Within r2SCAN+rVV10, trimethylaluminium adsorbed on clean TiN (100) facet (slab cell with a surface area of 1.16 nm²) is found to have a nearest-neighbour distance from the molecule's Al to surface N of 1.94 Å, a nearest-neighbour distance from the molecule's C to surface Ti of 2.61 Å, a maximum adsorption-induced Al–C bond stretching in the molecule of 3 % and an adsorbate net charge from Bader analysis of 0.03 e. Hydridodimethylaluminium adsorbed on amorphous Si3N4 with 4.3 NH2 and 4.3 NH per nm² (1.16 nm² cell) was studied in r2SCAN+rVV10 (remark: one patch of a glass that a learned potential made; the slab has a lower form), where its nearest-neighbour distance from the molecule's Al to surface N equals 2.03 Å and its adsorbate net charge from Bader analysis equals 0.01 e.